CaVF5 in C2/c, monoclinic by PBEsol+DMFT → largest local d moment surviving at long times in the paramagnet 1.965 Bohr magnetons, instantaneous d-shell moment (maximum over sites) 2.082 Bohr magnetons